{"formula": "amorphous In-Ga-Zn-O (In:Ga:Zn = 3:1:1)", "case": "O atom (bonded to 2 In and 1 Ga; 3.98 Å from the defect) at interstitial H (charge -1; as a hydroxyl; nearest metals Ga at 2.6 Å, Ga at 2.7 Å, In at 2.7 Å, In at 2.8 Å and In at 3.2 Å)", "xc": "HSE06 on r2SCAN geometries", "remark": "such values missed their lab check; a learned potential made the glass; metals trap two of the electrons, and in HSE06 such forms are almost never as stable as charge +1", "C_Q (e²qQ/h) of ¹⁷O [MHz]": 6.11}
{"formula": "amorphous In-Ga-Zn-O (In:Ga:Zn = 3:2:1)", "case": "O atom (bonded to 2 In and 1 Ga; 3.18 Å from the defect) at an O vacancy holding one H (charge +1; as H on metal; the missing O was bonded to 4 In; nearest metals In at 2.0 Å, In at 2.2 Å, In at 2.2 Å, In at 2.3 Å and Ga at 3.3 Å)", "xc": "HSE06 on r2SCAN geometries", "remark": "such values missed their lab check; a learned potential made the glass", "C_Q (e²qQ/h) of ¹⁷O [MHz]": 5.14}
{"formula": "amorphous In-Ga-Zn-O (In:Ga:Zn = 2:3:1)", "case": "O atom (bonded to 2 In and 1 Ga; 3.76 Å from the defect) at an O vacancy (charge +2; the missing O was bonded to 1 In and 2 Ga; nearest metals Ga at 2.2 Å, In at 2.2 Å, Ga at 2.8 Å, Zn at 3.0 Å and In at 3.1 Å)", "xc": "HSE06 on r2SCAN geometries", "remark": "such values missed their lab check; a learned potential made the glass", "C_Q (e²qQ/h) of ¹⁷O [MHz]": 5.26}
{"formula": "amorphous In-Ga-Zn-O (In:Ga:Zn = 1:3:2)", "case": "O atom (bonded to 3 Ga; 3.04 Å from the defect) at an O vacancy (charge +2; the missing O was bonded to 3 Ga; nearest metals Ga at 1.9 Å, Ga at 2.1 Å, Ga at 2.4 Å, Ga at 3.3 Å and Ga at 3.3 Å)", "xc": "LAK on r2SCAN geometries", "remark": "such values missed their lab check; a learned potential made the glass; includes a lasting rearrangement of the glass", "C_Q (e²qQ/h) of ¹⁷O [MHz]": 4.48}
{"formula": "amorphous Ga-Zn mixed oxide with a molar Ga-to-Zn ratio of 5:1", "case": "O atom (bonded to 2 Ga and 1 Zn; 2.78 Å from the defect) at an O vacancy (charge +2; the missing O was bonded to 2 Ga and 1 Zn; nearest metals Zn at 2.1 Å, Ga at 2.4 Å, Ga at 2.6 Å, Ga at 2.9 Å and Ga at 3.2 Å)", "xc": "DFT (r2SCAN)", "remark": "such values missed their lab check; a learned potential made the glass", "C_Q (e²qQ/h) of ¹⁷O [MHz]": 6.60, "quadrupole asymmetry parameter η": 0.41}
{"formula": "amorphous In-Ga oxide (In:Ga = 1:5)", "case": "O atom (bonded to 3 Ga at 1.82 to 1.88 Å) (the higher in coupling of 2 such), defect-free, quenched sample 4", "xc": "LAK on r2SCAN geometries", "remark": "such values missed their lab check; a learned potential made the glass", "C_Q (e²qQ/h) of ¹⁷O [MHz]": 4.82}
{"formula": "amorphous In-Ga-Zn oxide (In:Ga:Zn = 10:1:1)", "case": "O atom (bonded to 3 In and 1 Zn; 2.77 Å from the defect) at interstitial H (charge -1; as H on metal; nearest metals In at 1.8 Å, Zn at 2.2 Å, In at 2.8 Å, In at 3.2 Å and In at 3.2 Å)", "xc": "LAK on r2SCAN geometries", "remark": "such values missed their lab check; a learned potential made the glass; usually not the lowest form at this charge; includes a lasting rearrangement of the glass", "C_Q (e²qQ/h) of ¹⁷O [MHz]": 2.29}
{"formula": "amorphous In-Zn mixed oxide with a molar In-to-Zn ratio of 2:1", "case": "O atom (bonded to 3 In and 1 Zn at 2.09 to 2.47 Å), pristine, quenched model 3", "xc": "r2SCAN with semicore states", "remark": "such values missed their lab check; a learned potential made the glass", "C_Q (e²qQ/h) of ¹⁷O [MHz]": 2.02}
{"formula": "amorphous In-Zn mixed oxide with a molar In-to-Zn ratio of 1:1", "case": "O atom (bonded to 3 In and 1 Zn; 3.10 Å from the defect) at an O vacancy (charge +2; the missing O was bonded to 2 In and 2 Zn; nearest metals Zn at 2.4 Å, In at 2.5 Å, Zn at 2.7 Å, In at 2.8 Å and Zn at 2.9 Å)", "xc": "HSE06 on r2SCAN geometries", "remark": "such values missed their lab check; a learned potential made the glass", "C_Q (e²qQ/h) of ¹⁷O [MHz]": -3.33}
{"formula": "amorphous Ga-Zn oxide (Ga:Zn = 1:2)", "case": "O atom (bonded to 1 Ga and 2 Zn at 1.81 to 1.91 Å), defect-free, quenched sample 5", "xc": "r2SCAN with semicore states", "remark": "such values missed their lab check; a learned potential made the glass", "C_Q (e²qQ/h) of ¹⁷O [MHz]": 4.63}
{"formula": "amorphous Ga-Zn mixed oxide with a molar Ga-to-Zn ratio of 2:1", "case": "O atom (neighbours Ga at 1.84 Å (which has 4 O), Ga at 1.90 Å (4 O), Ga at 1.93 Å (4 O); 2.56 Å from the defect) at an O vacancy holding one H (charge +1; as H on metal; the missing O was bonded to 2 Ga and 1 Zn; nearest metals Ga at 1.9 Å, Zn at 2.0 Å, Ga at 2.5 Å, Ga at 2.5 Å and Zn at 3.5 Å)", "xc": "HSE06 on r2SCAN geometries", "remark": "such values missed their lab check; a learned potential made the glass; includes a lasting rearrangement of the glass", "C_Q (e²qQ/h) of ¹⁷O [MHz]": 5.76, "quadrupole asymmetry parameter η": 0.03}
{"formula": "amorphous In-Ga-Zn oxide (In:Ga:Zn = 2:1:2)", "case": "O atom (bonded to 2 In, 1 Ga and 1 Zn; to 1 In, 1 Ga and 2 Zn without the defect; 2.23 Å from the defect) at an O vacancy with one H 3.2 Å away (charge -1; as H on metal; the missing O was bonded to 1 In, 1 Ga and 2 Zn; the metals nearest to the vacant site are Ga at 1.5 Å, In at 1.9 Å, Zn at 2.2 Å, In at 3.0 Å and In at 3.6 Å)", "xc": "LAK on r2SCAN geometries", "remark": "such values missed their lab check; a learned potential made the glass; metals trap two of the electrons, and in HSE06 such forms are almost never as stable as charge +1", "C_Q (e²qQ/h) of ¹⁷O [MHz]": 2.30}